Formula  System  Functional  Remark  Result
cleavage by aqueous H3PO4 of the Zr–N bond in a Zr(OH)3-NHZr(OH)3 cluster modeling the oxidized surface of zirconium nitride  extra explicit waters: 3, etchant: 1 M, path: new group binds to the metal first  r²SCAN-D4/SMD//B3LYP-D4  this method missed its lab check; includes the metal's uptake of water; the metal may hold too few waters; forms with a further bridge, which can be much lower, were left out  G(TS2) − G(separated reactants) for the Zr–N bond-breaking step at 25 °C -142.5 kJ/mol
the aqueous cleavage of the Si-O bond of Si(CF3)(OH)2-OSiH3 (a cluster model of a low-k film or a silane's monolayer) by HF  3 further explicit waters, etchant at 1 mol/L, associative path  LC-ωPBE-D3(BJ)/SMD//B3LYP-D4  this method missed its lab check; in ωB97M-V/SMD it lies below a neighboring minimum, so is no barrier from that side  ΔG of TS2 vs. separated reactants (H transfer, 25 °C) 27.5 kJ/mol; Gibbs free energy of TS3 (Si-O bond cleavage) relative to the separated reactants at 25 °C 33.3 kJ/mol
the aqueous oxidation of the Si-C bond of Si(OH)F2-CH2SiH3 (a cluster model of SiC or SiCO) by H2SO5  3 further explicit waters, etchant at 1 mol/L, its parts already together, multistep oxidation  ωB97M-V/SMD//B3LYP-D4  this method missed its lab check; probably too high, as this functional overestimates saddles with a long O-O bond  Gibbs energy of the second transition state relative to the separated reactants, C–O forms, Si–C breaks, O–O breaks and H transfer, 25 °C 134.1 kJ/mol
cleavage of the Si–N bond by aqueous F⁻ in the SiF3-NHCH3 cluster model of SiCN  3 additional explicit water molecules, 1 M etchant, associative mechanism  ωB97M-V/C-PCM//B3LYP-D4  this method missed its lab check; in ωB97M-V/SMD it lies below a neighboring minimum, so is no barrier from that side  Gibbs free energy of TS2 (Si–O bond formation) relative to the separated reactants at 25 °C 9.2 kJ/mol; free energy at 25 °C of the third activated complex (3 hydrogen transfers) with the separated reactants taken as zero 4.5 kJ/mol
aqueous cleavage of the In-O bond of In(OH)2(H2O)-OGa(OH)2(H2O) (a cluster model of an oxide of In, Ga, Zn or Sn, such as IGZO or ITO) by HF with H3O⁺  via initial addition of the incoming ligand to the metal, 1 M etchant as a preformed complex, 3 added explicit waters  r²SCAN-D4/SMD//B3LYP-D4  this method missed its lab check; includes the metal's uptake of water; the metal may hold too few waters; forms with a further bridge, which can be much lower, were left out  G(TS2) − G(separated reactants) for the In–O bond-breaking step at 25 °C -82.5 kJ/mol
the aqueous cleavage of the Si-O bond of Si(OSiH3)F2-OSiH3 (a cluster model of SiO2) by F⁻  no further explicit waters, etchant at 1 mol/L, associative path  LC-ωPBE-D3(BJ)/SMD//B3LYP-D4  this method missed its lab check; no saddle was found, so a constrained structure stands in for it; in ωB97M-V/SMD it lies below a neighboring minimum, so is no barrier from that side; with so few waters the separated reactants lie too high, so the etchant seems too reactive  G(TS2) − G(separated reactants) for the Si–O bond-breaking step at 25 °C 40.1 kJ/mol
H3PO4-mediated Si–O bond hydrolysis in Si(OSiH3)2Cl–OSiH3 (SiO2 cluster model) in water  3 additional explicit water molecules, 1 M etchant, associative mechanism  ωB97M-V/SMD//B3LYP-D4  this method missed its lab check; a structure keeps a stray imaginary mode  free energy at 25 °C of the second activated complex (2 hydrogen transfers) relative to the sum of the individual reactant free energies 70.5 kJ/mol
the aqueous cleavage of the Si-O bond of Si(OSi(OH)3)2F-OSi(OH)3 (a cluster model of SiO2) by OH⁻  3 further explicit waters, etchant at 1 mol/L, associative path  ωB97M-V/SMD//B3LYP-D4  this method missed its lab check; in ωB97M-V/SMD it lies below a neighboring minimum, so is no barrier from that side  ΔG of TS2 vs. separated reactants (H transfer, 25 °C) -0.2 kJ/mol
the aqueous cleavage of the Si-Si bond of SiH3-SiH3 (a cluster model of silicon) by OH⁻  no further explicit waters, etchant at 1 mol/L, associative path  r²SCAN-D4/SMD//B3LYP-D4  this method missed its lab check; no saddle was found, so a constrained structure stands in for it; in ωB97M-V/SMD it lies below a neighboring minimum, so is no barrier from that side; with so few waters the separated reactants lie too high, so the etchant seems too reactive  Gibbs free energy ΔG at 25 °C of the second transition state, in which the Si–Si bond breaks, referenced to infinitely separated reactants -12.5 kJ/mol
aqueous cleavage of the Si-Ge bond of SiH-Ge at a corner of a ten-atom cage cut from silicon and capped with H, as on a (111) face, with Si elsewhere (a cluster model of SiGe) by HF  3 additional explicit water molecules, 1 M etchant, associative mechanism  LC-ωPBE-D3(BJ)/SMD//B3LYP-D4  this method missed its lab check; no saddle was found, so a constrained structure stands in for it  G(TS2) − G(separated reactants) for the Si–Ge bond-breaking step at 25 °C 137.8 kJ/mol
the aqueous cleavage of the B-O bond of B(OH)2-OSi(OH)3 (a cluster model of borosilicate glass) by acid hydrolysis with H3O⁺  6 further explicit waters, etchant at 1 mol/L, associative path  ωB97M-V/C-PCM//B3LYP-D4  this method missed its lab check; in ωB97M-V/SMD it lies below a neighboring minimum, so is no barrier from that side; probably too high, as the hydronium must stay beside the bond  free energy at 25 °C of the second activated complex (2 hydrogen transfers) relative to the sum of the individual reactant free energies 56.2 kJ/mol; ΔG(TS3, B–O cleavage + H transfer) vs. separated reactants at 25 °C 61.2 kJ/mol
aqueous cleavage of the Ge-Si bond of GeH2-Si on an edge of a ten-atom cage cut from silicon and capped with H, as on a (100) face, with Si elsewhere (a cluster model of SiGe) by water  adduct-free direct route in pure H₂O, 3 explicit waters in addition to the reactants  PBE0-D3(BJ)/SMD//B3LYP-D4  this method missed its lab check; in ωB97M-V/SMD it lies below a neighboring minimum, so is no barrier from that side  ΔG of TS2 vs. separated reactants (H transfer, 25 °C) 155.2 kJ/mol
NH2OH-induced Si-O bond rupture in the Si(OSiH3)2F-OSiH3 cluster model of SiO2 in aqueous media with the reagent's O as the donor atom  3 additional explicit water molecules, 1 M etchant, associative mechanism  r²SCAN-D4/SMD//B3LYP-D4  this method missed its lab check; in ωB97M-V/SMD it lies below a neighboring minimum, so is no barrier from that side  ΔG of TS2 vs. separated reactants (H transfer, 25 °C) 58.9 kJ/mol; Gibbs free energy of TS3 (Si-O bond cleavage) relative to the separated reactants at 25 °C 71.1 kJ/mol
Si-N cleavage reaction in silicon nitride wet etching by aqueous HF2⁻ (model cluster SiF3-NHSiH3)  2 additional explicit water molecules, 1 M etchant, associative mechanism  PBE0-D3(BJ)/SMD//B3LYP-D4  this method missed its lab check; in ωB97M-V/SMD it lies below a neighboring minimum, so is no barrier from that side  ΔG of TS2 vs. separated reactants (H transfer, 25 °C) -7.6 kJ/mol; ΔG‡ of TS3 for Si–O formation with H transfer at 25 °C, measured from the separated reactants 1.4 kJ/mol
HCl-mediated aqueous cleavage of the Hf-O bond, doped/mixed HfO2 cluster model Hf(OH)3-OTi(OH)3  via initial addition of the incoming ligand to the metal, 1 M etchant as a preformed complex, 3 added explicit waters  ωB97M-V/C-PCM//B3LYP-D4  this method missed its lab check; includes the metal's uptake of water; the metal may hold too few waters; forms with a further bridge, which can be much lower, were left out  free energy at 25 °C of the second activated complex (2 hydrogen transfers) relative to the sum of the individual reactant free energies -57.2 kJ/mol; free energy of intermediate 2, with the bond unbroken and a new non-aqua ligand on the metal centre, relative to the isolated reactants at 25 °C -71.6 kJ/mol; Gibbs free energy of TS3 (Hf-O bond cleavage) relative to the separated reactants at 25 °C -57.5 kJ/mol
the aqueous cleavage of the Si-N bond of Si(CH2SiH3)(OH)2-NHSiH3 (a cluster model of SiCN) by H2PO4⁻  3 further explicit waters, etchant at 1 mol/L, associative path  LC-ωPBE-D3(BJ)/SMD//B3LYP-D4  this method missed its lab check; in ωB97M-V/SMD it lies below a neighboring minimum, so is no barrier from that side  G(TS2) − G(separated reactants) for the Si–N bond-breaking step at 25 °C 9.7 kJ/mol